First-principles data

clean Si(001)-2×1, reaction GeH3SiH3(g) → GeH2SiH3* + H* (dissociative adsorption) at the two atoms of one dimer (bare Si and bare Si), 2.36 nm² cell by transition-state theory on HSE06-D3(BJ)//r²SCAN+rVV10 (remark: r2SCAN+rVV10 missed its lab check on barriers) -> log10 of the barrier-crossing rate in s⁻¹ per vacant site from the gas phase at 600 °C and 1 Torr 4.5, log10 of the barrier-crossing rate in s⁻¹ per vacant site from the gas phase at 800 °C and 1 Torr 4.0, log10 of the barrier-crossing rate in s⁻¹ per vacant site from the gas phase at 1000 °C and 1 Torr 3.7, lg(k/s⁻¹) for passage over the barrier from the adsorbed state at 400 °C 10.2, lg(k/s⁻¹) for passage over the barrier from the adsorbed state at 600 °C 10.7, lg(k/s⁻¹) for passage over the barrier from the adsorbed state at 800 °C 11.0